Simulation summary

harmonic transition-state theory on r2SCAN+rVV10//rev-vdW-DF2 predicts that the surface reaction CCCHCHO_ads → CHCHCC_ads + O_ads on single-crystal Ir(100) (remark: the same calculation in rev-vdW-DF2 missed its lab check on barriers) has a log10(kf/s⁻¹) at 200 °C of 3.8, a log10(kf/s⁻¹) at 300 °C of 5.4, a log10(kf/s⁻¹) at 400 °C of 6.5 and a log₁₀(k_−1/s⁻¹), reverse step, per site with θ = 1 for each reacting adsorbate, T = 300 °C of 2.0. harmonic transition-state theory on rev-vdW-DF2 gives the reaction CH3OH* → CH3O* + H* on Ru(0001) precovered with 1.3 DMPD per nm² (1.59 nm² cell, dmpd: 2,4-dimethylpentadienyl) (remark: this method missed its lab check on clean surfaces' barriers) a log10(kf/s⁻¹) at 200 °C of 9.0, a log10(kf/s⁻¹) at 300 °C of 9.6, a log10(kf/s⁻¹) at 400 °C of 10.1 and a log₁₀(k_−1/s⁻¹), reverse step, per site with θ = 1 for each reacting adsorbate, T = 300 °C of 3.8. harmonic transition-state theory on RPBE//rev-vdW-DF2 gives the reaction Rh(EtCp)(cod)* → Rh(cyclo[CCH2CH2CHCHCH2CH2CH])(EtCp)* + H* on Rh(211) precovered with 1.1 (EtCp) per nm² (1.78 nm² cell, cod: 1,5-cyclooctadiene) (remark: an adsorbate's ring lies on the surface, and has nearly left its metal; DFT didn't follow the whole path; may be too fast, as any rise to the separated fragments isn't counted; the reactant is unbound in this method, so this means little) a log10(kf/s⁻¹) at 200 °C of -2.9, a log10(kf/s⁻¹) at 300 °C of -0.3 and a log10(kf/s⁻¹) at 400 °C of 1.6. harmonic transition-state theory on rev-vdW-DF2 predicts that the reaction MoCp(CO)2(NO)* → Mo(CO)2(NO)* + (Cp)* on Mo(110) precovered with 9.1 CO per nm² (slab cell with a surface area of 1.75 nm²) (remark: this method missed its lab check on clean surfaces' barriers; an adsorbed state may be short-lived; a lower path may have been missed; only an estimate, as no saddle converged; may be too fast, as any rise to the separated fragments isn't counted) has a log10(kf/s⁻¹) at 200 °C of -31.6, a log10(kf/s⁻¹) at 300 °C of -23.1 and a log10(kf/s⁻¹) at 400 °C of -17.1. harmonic transition-state theory on RPBE//rev-vdW-DF2 gives SiCHCH2* → CH2CH* + Si* on θ-CuAl2(101) (Al/Cu-terminated) a log10(kf/s⁻¹) at 200 °C of 5.1, a log10(kf/s⁻¹) at 300 °C of 6.5, a log10(kf/s⁻¹) at 400 °C of 7.5 and a log₁₀(k_−1/s⁻¹), reverse step, per site with θ = 1 for each reacting adsorbate, T = 300 °C of 3.5. harmonic transition-state theory on RPBE//rev-vdW-DF2 gives the reaction Ni(tmeda)Cl2* → Ni(CH3N(CH2)CH2CH2N(CH3)CH3)Cl2* + H* on Al/Ni-terminated NiAl(110) precovered with 21.9 Ni per nm² (1.64 nm² cell, tmeda: tetramethylethylenediamine) (remark: may include the slab's own magnetism; the program warned about an electronic state; an adsorbed state may be short-lived; may be too fast, as any rise to the separated fragments isn't counted; may be bound too weakly, as this method favours another spin) a log10(kf/s⁻¹) at 200 °C of 4.1, a log10(kf/s⁻¹) at 300 °C of 5.5 and a log10(kf/s⁻¹) at 400 °C of 6.6. harmonic transition-state theory on rev-vdW-DF2 predicts that the reaction Zr(MeCp)(CH3)* → Zr(CH3)* + (MeCp)* on Al-terminated D023-ZrAl3(110) (remark: this method missed its lab check on barriers) has a log10(kf/s⁻¹) at 200 °C of -10.2, a log10(kf/s⁻¹) at 300 °C of -5.8, a log10(kf/s⁻¹) at 400 °C of -2.7 and a log₁₀(k_−1/s⁻¹), reverse step, per site with θ = 1 for each reacting adsorbate, T = 300 °C of 4.0. harmonic transition-state theory on optB88-vdW//rev-vdW-DF2 predicts that the loss of one Cl atom from adsorbed SiClCH3 to the Co/Si-terminated CoSi2(110) surface, leaving SiCH3* and Cl* (remark: the same calculation in rev-vdW-DF2 missed its lab check on barriers) has a log10(kf/s⁻¹) at 200 °C of 9.1, a log10(kf/s⁻¹) at 300 °C of 9.7, a log10(kf/s⁻¹) at 400 °C of 10.2 and a log₁₀(k_−1/s⁻¹), reverse step, per site with θ = 1 for each reacting adsorbate, T = 300 °C of 7.6.